Calculated properties

r2SCAN shifted to the HSE06 gap run on PuMnBe2H8 (P-31m, #162) finished: refractive index at long wavelengths = 2.43, electronic permittivity = 5.91, refractive index at 589 nm = 2.55, birefringence at long wavelengths = 0.165, birefringence at 589 nm = 0.227, onset of direct absorption at 1 per μm = 2.91 eV
r2SCAN+rVV10 run on ZrSb (P6_3/mmc, #194) finished: interband ε2 (0.5 eV) = 45, interband ε2 (0.75 eV) = 39, interband ε2 (1 eV) = 36, interband ε2 (1.25 eV) = 30, interband ε2 (1.5 eV) = 22, interband ε2 (2 eV) = 13
r²SCAN run on Zr4RuRh3 (P4/mmm) finished: interband ε2 (0.5 eV) = 62, interband ε2 (0.75 eV) = 36, interband ε2 (1 eV) = 23, interband ε2 (1.25 eV) = 17, interband ε2 (1.5 eV) = 14, interband ε2 (2 eV) = 12
r²SCAN run on CaScGa2Al2 (P-3m1) finished: unscreened plasma energy of free electrons = 4.21 eV, least unscreened plasma energy over polarisations = 4.15 eV, lowest plasmon = 13.95 eV, plasmonic quality −ε1/ε2 at 633 nm = 0.03, sunlight absorbed by an opaque piece = 41 %, daylight through a 10 nm film = 26 %